Calculated properties

Within r²SCAN, AgNaCO3 [P6_3/mmc] is found to have a density of 4.336 g/cm³, a mean distance to the nearest neighbour of 1.681 Å, a lattice constant a of 5.200 Å, a lattice constant c of 6.243 Å, a mean distance from Na to its 6 nearest neighbours of 2.316 Å and a mean distance from Ag to its 6 nearest neighbours of 2.609 Å. Within r²SCAN, a sheet of HfS2 is found to have an ionization energy of 7.22 eV. Within PBEsol, the (100) surface of MoWTa [I4mm] (4.8 Å thick) is found to have a density of states within about 0.2 eV of the Fermi level of 1.198 states/eV per atom. Al5Cu4Fe [C2/m] was studied in PBEsol, where its density of states within about 0.2 eV of the Fermi level equals 0.416 states/eV per atom, its spin polarisation near the Fermi level equals -17.79 % and its largest spin moment on one atom equals 0.742 μB. The (100) surface of CaBe2Ge2 [P4/nmm] (6.1 Å film) was studied in PBE, where its surface energy equals 0.94 J/m2. Within vdW-DF2, Al2Ga2InP5 [R3m] (remark: doubtful: it includes the strain energy of another functional's geometry) is found to have a formation energy of -0.49 eV/atom. Au3Al2GaTe6 [Cm] was studied in PBEsol, where its density equals 6.784 g/cm³, its mean distance to the nearest neighbour equals 2.638 Å, its lattice constant a equals 7.714 Å, its lattice constant b equals 13.38 Å, its lattice constant c equals 7.479 Å and its β of the conventional cell equals 110.1 °. A neutral tungsten interstitial (W_i) in MoWNb2Se8 [Pmm2] (calculated in a cell of 24 atoms) was studied in r²SCAN+rVV10, where its largest shift of a host atom equals 1.009 Å.